Simulation summary

[ωB97M-V/SMD//B3LYP-D4 with no outer waters] aqueous-phase [Fe(C2H3O2)2(H2O)4], octahedral, quintet, ligand bound by 2 carboxyl O; ligand, in any protonation state: acetate: E(HOMO) = -8.251 eV, LUMO energy (may be a diffuse state) = 0.621 eV, implicit solvation energy = -140.5 kJ/mol, net dipole moment = 9.31 D
[ωB97M-V/SMD//B3LYP-D4 with no outer waters] aqueous [TiO(C2H3O2)2(OH)2]²⁻, distorted octahedral, singlet, ligand bound by 3 carboxyl O; ligand, in any protonation state: acetate: E(HOMO) = -9.649 eV, LUMO energy (may be a diffuse state) = 0.957 eV, implicit solvation energy = -868.6 kJ/mol, dipole moment in the center-of-mass frame = 14.36 D
[ωB97M-V/SMD//B3LYP-D4 with no outer waters] aqueous-phase [Zn(C7H4O3)(H2O)4], octahedral, singlet, ligand bound by 1 carboxyl O and 1 phenolic O; ligand, in any protonation state: salicylate: E(HOMO) = -7.892 eV, LUMO energy (may be a diffuse state) = 0.452 eV, implicit solvation energy = -276.4 kJ/mol, net dipole moment = 21.88 D
[ωB97M-V/SMD//B3LYP-D4 with no outer waters] [VO(H3SiO4)2(H2O)3]+ (solvent: water), distorted octahedral, singlet, ligand bound by 2 O, protonated at O ×6; ligand, in any protonation state: silicate: E(HOMO) = -11.484 eV, LUMO energy (may be a diffuse state) = -1.506 eV, implicit solvation energy = -387.2 kJ/mol, dipole moment in the center-of-mass frame = 18.19 D
[ωB97M-V/SMD//B3LYP-D4 with no outer waters] [Sn(C2HO4)(H2O)3]+ (solvent: water), roughly square pyramidal, singlet, ligand bound by 2 carboxyl O, protonated at carboxyl O; ligand, in any protonation state: oxalate: E(HOMO) = -10.009 eV, LUMO energy (may be a diffuse state) = 0.221 eV, implicit solvation energy = -352.9 kJ/mol, dipole moment in the center-of-mass frame = 14.16 D
[ωB97M-V/SMD//B3LYP-D4 with no outer waters] [Hf(C10H14N2O8)(H2O)2]²⁺(aq), square antiprismatic, singlet, ligand bound by 2 amine N and 4 carboxyl O, protonated at carboxyl O ×2; ligand, in any protonation state: ethylenediaminetetraacetate: E(HOMO) = -10.712 eV, LUMO energy (may be a diffuse state) = 0.429 eV, implicit solvation energy = -924.9 kJ/mol, dipole moment in the center-of-mass frame = 20.52 D
[ωB97M-V/SMD//B3LYP-D4 with no outer waters] aqueous [Hf(H3SiO4)2(OH)3(H2O)]⁻ ion, octahedral, singlet, ligand bound by 2 O, protonated at O ×6; ligand, in any protonation state: silicate: E(HOMO) = -10.425 eV, LUMO energy (may be a diffuse state) = 0.547 eV, implicit solvation energy = -372.7 kJ/mol, dipole moment in the center-of-mass frame = 8.00 D
[ωB97M-V/SMD//B3LYP-D4 with no outer waters] [Ti(C2H3O3)(OH)(H2O)4]²⁺(aq), octahedral, singlet, ligand bound by 1 alcohol O, protonated at carboxyl O; ligand, in any protonation state: glycolate: E(HOMO) = -11.288 eV, LUMO energy (may be a diffuse state) = -0.496 eV, implicit solvation energy = -937.7 kJ/mol, dipole moment in the center-of-mass frame = 15.90 D
[ωB97M-V/SMD//B3LYP-D4 with no outer waters] [Ce(C3H3O4)(H2O)7]³⁺ complex in water, tricapped trigonal prismatic, singlet, ligand bound by 2 carboxyl O, protonated at carboxyl O; ligand, in any protonation state: malonate: E(HOMO) = -10.926 eV, LUMO energy (may be a diffuse state) = -3.073 eV, implicit solvation energy = -1864.7 kJ/mol, dipole moment in the center-of-mass frame = 23.11 D
[ωB97M-V/SMD//B3LYP-D4 with no outer waters] aqueous [Co(C2H3O2)3(H2O)3]⁻ ion, octahedral, quartet, ligand bound by 3 carboxyl O; ligand, in any protonation state: acetate: E(HOMO) = -9.360 eV, LUMO energy (may be a diffuse state) = 0.803 eV, implicit solvation energy = -258.4 kJ/mol, dipole moment in the center-of-mass frame = 2.96 D
[ωB97M-V/SMD//B3LYP-D4 with no outer waters] [Cd(C6H5O2)(H2O)4]+ (solvent: water), distorted octahedral, singlet, ligand bound by 1 phenolic O and 1 phenolic OH, protonated at coordinated phenolic O; ligand, in any protonation state: catecholate: E(HOMO) = -7.737 eV, LUMO energy (may be a diffuse state) = 0.324 eV, implicit solvation energy = -378.3 kJ/mol, dipole moment in the center-of-mass frame = 17.95 D
[ωB97M-V/SMD//B3LYP-D4 with no outer waters] aqueous-phase [WCl2(OH)2(H2O)2], octahedral, S = 1: E(HOMO) = -7.896 eV, LUMO energy (may be a diffuse state) = 0.425 eV, implicit solvation energy = -152.0 kJ/mol, net dipole moment = 11.54 D
[ωB97M-V/SMD//B3LYP-D4 with no outer waters] aqueous [Ru(H2PO4)(OH)3(H2O)2], octahedral, triplet, ligand bound by 1 phosphoryl O, protonated at phosphoryl O ×2; ligand, in any protonation state: phosphate: E(HOMO) = -9.991 eV, LUMO energy (may be a diffuse state) = -1.280 eV, implicit solvation energy = -157.6 kJ/mol, net dipole moment = 8.25 D
[ωB97M-V/SMD//B3LYP-D4 with no outer waters] aqueous [Sb(C6H4O2)(OH)4]⁻ ion, octahedral, singlet, ligand bound by 2 phenolic O; ligand, in any protonation state: catecholate: E(HOMO) = -7.860 eV, LUMO energy (may be a diffuse state) = 0.404 eV, implicit solvation energy = -261.9 kJ/mol, dipole moment in the center-of-mass frame = 0.93 D
[ωB97M-V/SMD//B3LYP-D4 with no outer waters] [Co(C6H6O7)(H2O)3]+ (solvent: water), octahedral, singlet, ligand bound by 1 alcohol OH and 2 carboxyl O, protonated at carboxyl O and coordinated alcohol O; ligand, in any protonation state: citrate (remark: a species may have a lower form): E(HOMO) = -10.523 eV, LUMO energy (may be a diffuse state) = -0.755 eV, implicit solvation energy = -451.4 kJ/mol, dipole moment in the center-of-mass frame = 19.64 D
[ωB97M-V/SMD//B3LYP-D4 with no outer waters] aqueous [Ti(C6H5O)(OH)(H2O)4]²⁺, octahedral, singlet, ligand bound by 1 phenolic O; ligand, in any protonation state: phenolate: E(HOMO) = -9.011 eV, LUMO energy (may be a diffuse state) = -0.696 eV, implicit solvation energy = -915.2 kJ/mol, dipole moment in the center-of-mass frame = 20.16 D
[ωB97M-V/SMD//B3LYP-D4 with no outer waters] aqueous [Fe(C3H2O4)(OH)(H2O)2]⁻ ion, trigonal bipyramidal, quintet, ligand bound by 2 carboxyl O; ligand, in any protonation state: malonate: E(HOMO) = -8.001 eV, LUMO energy (may be a diffuse state) = 0.698 eV, implicit solvation energy = -386.8 kJ/mol, dipole moment in the center-of-mass frame = 14.59 D
[ωB97M-V/SMD//B3LYP-D4 with no outer waters] aqueous [Mn(C6H6O7)(H2O)3], octahedral, sextet, ligand bound by 1 alcohol OH and 2 carboxyl O, protonated at carboxyl O and coordinated alcohol O; ligand, in any protonation state: citrate: E(HOMO) = -9.030 eV, LUMO energy (may be a diffuse state) = 0.507 eV, implicit solvation energy = -301.7 kJ/mol, net dipole moment = 28.78 D